{"compound": "α-cristobalite SiO2(101) slab with single (Q3) silanols at a coverage of 4.9 nm⁻²", "system": "N atom (in C7H12NZr; bonded to 2 C and Zr) of the adsorbed product of the step O-Zr(C5H5)(NMe2)2* → O-ZrH(C5H5)(NMe2)* + MeN=CH2 (earlier: ZrCp(NMe2)3 binds at O-H and loses NMe2 as HNMe2), surface coverage 0.61 nm⁻²", "method": "HSE06 ΔSCF on r2SCAN+rVV10 geometries", "remark": "not checked against measurements; the product may have lower forms", "N 1s core-level binding-energy shift relative to N bonded to 2 C and Zr in gaseous ZrCp(NMe2)3, averaged over 3 such atoms [eV]": 0.81}